Simulation summary

When zincblende Sn0.5Ge0.5 is calculated with DFT (PBE), the G_Hill is 28.91 GPa, the Young's modulus E in the Hill approximation is 71.77 GPa, the stiffness matrix element C11 is 74.29 GPa, the stiffness matrix element C12 is 32.21 GPa and the stiffness matrix element C44 is 35.76 GPa.